| compound | system | theory | remark | result |
|---|---|---|---|---|
| reaction of adsorbed cyclo[C(O)CH2CHCHCHCHCHCH] with adsorbed O to adsorbed cyclo[C(O)CHCHCHCHCHCHCH] and OH on Cu(111) | - | r2SCAN+rVV10//rev-vdW-DF2 | not checked against measurements | ΔE_rxn (species adsorbed separately) -0.51 eV |
| methyl-terminated amorphous SiO2 with residual OH (2.8 Si-CH3 and 1.4 OH per nm²), a model of SiOCH | reaction O-[C3H9Si]* + Hf(NMe2)4 → O-Hf(NMe2)3* + [C3H9Si]NMe2 (Hf(NMe2)4 = tetrakis(dimethylamido)hafnium) at a full inhibitor layer of (dimethylamino)trimethylsilane (bound by SiMe3(NMe2) + H* → SiC3H9* + C2H7N; 0.7 per nm²), slab cell with a surface area of 1.45 nm² | HSE06-D3(BJ)//r2SCAN+rVV10 | not checked against measurements; one patch of a glass that a learned potential made; the slab may have a lower form | reaction energy before product desorption, relative to the separated reactants -0.77 eV; reaction energy including product desorption, relative to the separated reactants -0.64 eV |
| the reaction CH3* → CH2* + H* on N/Ti-terminated TiN(100) | - | r2SCAN+rVV10//rev-vdW-DF2 | not checked against measurements | ΔE_rxn (species adsorbed separately) 1.59 eV |
| clean InAs (110) | reaction Al (adatom) + In (top layer) → Al (top layer) + In (adatom) (an adatom's exchange into the top layer), lateral cell area of 1.57 nm² | RPBE//r2SCAN+rVV10 | not checked against measurements; its electronic state is in doubt | ΔE_rxn -0.91 eV |
| organosilicate glass (SiCOH) with CH2 as a quarter of its bridges (modelled as Si32C16O48H32) | reaction Si-C + H2O → Si-OH + H-C of one molecule with one Si-C bond, at one 1.87 Å bond picked for a low product, with the attacked Si bonded to 2 O and 2 C, and the leaving C to 2 H and 2 Si at angles of 107°, 111° and 116° to the bond | PBE0-D3(BJ) on r2SCAN+rVV10 geometries | the same calculation in r2SCAN+rVV10 missed its lab check on reaction energies; the glass is a bond-switching model | ΔrE relative to the infinitely separated molecule and glass, negative if exoergic -1.15 eV |
| elementary step B2_ads → 2 B_ads at the Al-terminated Al3Ta(110) surface | - | optB88-vdW//rev-vdW-DF2 | not checked against measurements | ΔE_rxn (species adsorbed separately) 1.65 eV |
| reaction CH3C(CH3)CHC(CH3)CH3* → Hdmpd* + H* on Ru(10-15) | Hdmpd: 2,4-dimethyl-1,3-pentadiene | optB88-vdW//rev-vdW-DF2 | not checked against measurements | ΔE_rxn (species adsorbed separately) -0.57 eV |
| H-passivated GaN(0001), except at the reaction site | reaction OH* + H* → O* + H2(g) (elimination from an adsorbed fragment; the group's H leaves with the other site's H) at two neighbouring top atoms (Ga-OH and Ga-H), 3/4 ML H, 1.05 nm² supercell | ωB97M-V//r2SCAN+rVV10 | not checked against measurements; the surface rearranged as it relaxed | ΔE to the non-interacting products (reaction energy) 1.40 eV; ΔE_rxn (adsorbed products, before desorption) 1.26 eV; E_des (product) 0.14 eV |
| reaction WH(Cp)* → WH* + (Cp)* on W(110) | - | r2SCAN+rVV10//rev-vdW-DF2 | this method puts whole depositions too far uphill | ΔE_rxn (species adsorbed separately) 0.42 eV |
| Cl-covered Si(001)-2×1 with rebonded SB steps | reaction Si2H6(g) + Cl* → SiH3* + SiH3Cl(g) (exchange with a surface group; the two bonds swap partners) at a surface Si atom that is rebonded to a step, 4.73 nm² cell | HSE06-D3(BJ)//r2SCAN+rVV10 with a CCSD(T) cluster correction | not checked against measurements; other bonds change too; the product isn't quite the equation's | E_rxn (separated products vs. separated reactants) -0.40 eV; energy of reaction from isolated reactants to adsorbed products, before any product desorbs 1.38 eV |
| surface reaction CH3CH(ads) + O(ads) → CH3C(ads) + OH(ads) on Rh(211) | - | RPBE//rev-vdW-DF2 | not checked against measurements | ΔE_rxn (species adsorbed separately) -0.61 eV |
| hydroxylated monoclinic ZrO2(-111) with 4.5 bridging OH nm⁻² | reaction [C4H10O3P]H* + MoO2Cl2 → [C4H10O3P]MoO2Cl* + HCl at a full inhibitor layer of butylphosphonic acid (bound by BuPO3H2 + OH* → PC4H10O3* + H2O; 4.5 per nm²), slab cell with a surface area of 1.33 nm² | rev-vdW-DF2//r2SCAN+rVV10 | not checked against measurements; a chelated product may be lower; the reference layer relaxed to a lower form | reaction energy before product desorption, relative to the separated reactants -0.11 eV |
| OH-covered a-InGaZnO4 with 6.9 OH nm⁻² | reaction O-TaCl4* + H2O → O-TaCl3(OH)* + HCl (co-reactant's ligand exchange; following O-H* + TaCl5 → O-TaCl4* + HCl; the grafted Ta is bonded to one O and one OH of the surface), lateral cell area of 1.16 nm² | ωB97M-V//r2SCAN+rVV10 | not checked against measurements; one patch of a glass that a learned potential made | E_rxn (separated products vs. separated reactants) 0.07 eV; energy of reaction from isolated reactants to adsorbed products, before any product desorbs -0.26 eV; E_des (product) 0.33 eV |
| the reaction Ta(CH3O)3(NH2)* → Ta(CH3O)3(NH)* + H* on N-terminated ε-TaN(10-11) | - | RPBE//rev-vdW-DF2 | this method puts whole depositions too far uphill | ΔE_rxn (species adsorbed separately) -0.64 eV |
| SiHN(C(CH3)(NCH(CH3)2))(CH(CH3)2)* dissociation to SiH* + iPr-MeAMD* over the nickel-terminated (100) facet of δ-Ni2Si (lattice constants b < a < c) | iPr-amd: N,N'-diisopropylacetamidinate | RPBE//rev-vdW-DF2 | not checked against measurements | ΔE_rxn (species adsorbed separately) 0.12 eV |
| phosphorus-doped oxide (PSG) with 1 P per 8 Si (Si32P4O74 cell) | reaction Si-O + HCl → Si-Cl + H-O of one molecule with one Si-O bond, mean of representative bonds, n = 3 | r2SCAN+rVV10 | this method missed its lab check on reaction energies; the glass is a bond-switching model | ΔrE relative to the infinitely separated molecule and glass, negative if exoergic 0.70 eV |
| reaction Mo((CH3)3CN)2Cl2* + BH2* → Mo((CH3)3CN)2Cl* + BH2Cl* on Mo(110) | - | RPBE//rev-vdW-DF2 | this method puts whole depositions too far uphill | ΔE_rxn (species adsorbed separately) 0.71 eV |
| breakup of surface-bound CH3C into surface-bound CH2C and H fragments on (021)-oriented, Si-terminated C49 TiSi2 (crystal axes chosen so that a < c < b) | - | rev-vdW-DF2 | not checked against measurements | ΔE_rxn (species adsorbed separately) 0.35 eV |
| elementary step Si2H6* → SiH3SiH2* + H* on Si-covered Ir(111) with 7.8 preadsorbed Si atoms per nm² | lateral cell area: 1.03 nm² | rev-vdW-DF2 | not checked against measurements | ΔE_rxn (species adsorbed separately) -1.08 eV |
| clean Ge(001)-2×1 | reaction As (adatom) + Ge (top layer) → As (top layer) + Ge (adatom) (an adatom's exchange into the top layer), 2.56 nm² cell | rev-vdW-DF2//r2SCAN+rVV10 | not checked against measurements | ΔE_rxn -0.07 eV; best-site reaction energy to the product, among the sites sampled -0.30 eV |
| pristine wurtzite ZnO(10-10) | reaction HfCl3* → HfCl2* + Cl* (further dissociation; following HfCl4 → HfCl3* + Cl*; the grafted Hf is bonded to three O of the surface), lateral cell area of 1.34 nm² | RPBE//r2SCAN+rVV10 | not checked against measurements | ΔE_rxn -0.35 eV; best-site reaction energy to the product, among the sites sampled -1.66 eV |
| the reaction TiCpCl* → TiCl* + (Cp)* on Al-terminated γ-TiAl(110) | - | RPBE//rev-vdW-DF2 | this method puts whole depositions too far uphill; may include the slab's own magnetism | ΔE_rxn (species adsorbed separately) 1.27 eV |
| reaction SiC* → C* + Si* on Al-terminated θ-CuAl2(001) | - | RPBE//rev-vdW-DF2 | not checked against measurements | ΔE_rxn (species adsorbed separately) -0.54 eV |
| Si3H8* dissociation to SiH3SiHSiH3* + H* over Si-terminated TiSi(210) (lattice constants b < c < a) | - | rev-vdW-DF2 | not checked against measurements; an adsorbate has partly split | ΔE_rxn (species adsorbed separately) -0.15 eV |
| H-covered AlN(0001) surface | reaction GaCl3(g) + H* → GaCl2* + HCl(g) (exchange with a surface group; the molecule's Cl atom bonds to the surface group's H atom, and the rest of the molecule stays on the surface) at a surface Al atom, 3/4 ML H, 1.00 nm² supercell | HSE06-D3(BJ)//r2SCAN+rVV10 | not checked against measurements; other bonds change too | E_rxn (separated products vs. separated reactants) -1.80 eV; energy of reaction from isolated reactants to adsorbed products, before any product desorbs -2.08 eV; E_des (product) 0.28 eV |
| SiI2CH3* → SiICH3* + I* on the Si-terminated (10-11) surface of hexagonal MoSi2 | - | optB88-vdW//rev-vdW-DF2 | not checked against measurements; the surface itself rearranges | ΔE_rxn (species adsorbed separately) -0.80 eV |
| loss of one H atom from adsorbed CH3C(CH2)N to the Al/Ni-terminated NiAl(110) surface, leaving CH3C(CH)N* and H* | - | r2SCAN+rVV10//rev-vdW-DF2 | not checked against measurements | ΔE_rxn (species adsorbed separately) -0.02 eV |
| amorphous HfO2 film surface with an areal OH density of 6.7/nm² | reaction O-H* + HfCp(NMe2)3 → O-Hf(C5H5)(NMe2)2* + HNMe2 (HfCp(NMe2)3 = (cyclopentadienyl)tris(dimethylamido)hafnium) at a full inhibitor layer of ethanethiol (bound by EtSH + OH* → C2H5S* + H2O; 3.3 per nm²), slab cell with a surface area of 1.19 nm² | optB88-vdW//r2SCAN+rVV10 | not checked against measurements; a surface atom is drawn up, over an unknown barrier; one patch of a glass that a learned potential made | reaction energy before product desorption, relative to the separated reactants -1.37 eV; reaction energy including product desorption, relative to the separated reactants -1.11 eV |
| Si0.5Ge0.5(100)-(2×1), with one F on each dimer atom | etch step (*Ge)SiF3 + HF(g) → *GeH + SiF4(g) (HF breaking the last Si-Ge back bond; once the site has reacted with 2 F2), 1.22 nm² cell, Si site starting with 1.56, 1.59 and 1.59 Å bonds to F and one 2.36 Å bond to Ge | r2SCAN+rVV10 | not checked against measurements; one random arrangement of the alloy; other bonds change too | reaction energy at infinite separation of both reactants and products -1.14 eV; energy of reaction from the isolated reactants to the adsorbed products, without desorption -1.66 eV; reaction energy of the product desorption step 0.53 eV |
| glassy Y2Si2O7 | reaction Y-O + HF → Y-F + H-O of one molecule with one Y-O bond, minimum from a search over such bonds | rev-vdW-DF2 on r2SCAN+rVV10 geometries | the same calculation in r2SCAN+rVV10 missed its lab check on reaction energies; a learned potential made the glass; the search is unsure in glasses with a metal; the attacked bond doesn't fully break | ΔrE relative to the infinitely separated molecule and glass, negative if exoergic -2.04 eV |
| wurtzite CoO(0001) with 5.7 bridging OH per nm² (a model of cobalt's native oxide) | reaction O-H* + HfCl4 → O-HfCl3* + HCl at a full inhibitor layer of aniline (bound by aniline + OH* → C6H6N* + H2O; 3.6 per nm²), less one molecule per cell,, 1.40 nm² cell | rev-vdW-DF2//r2SCAN+rVV10 | not checked against measurements; this method nearly closes the oxide's gap | reaction energy including product desorption, relative to the separated reactants -1.18 eV |
| amorphous Al2O3 film surface with an areal OH density of 7.2/nm² | reaction [C5H7O2]* + HfCl4 → Cl* + [C5H7O2]HfCl3* at a full inhibitor layer of acetylacetone (enol) (bound by Hacac + OH* → C5H7O2* + H2O; 3.6 per nm²), slab cell with a surface area of 1.11 nm² | HSE06-D3(BJ)//r2SCAN+rVV10 | not checked against measurements; a product has no bond to the surface, and might desorb; one patch of a glass that a learned potential made; the slab has a lower form | reaction energy before product desorption, relative to the separated reactants -2.10 eV |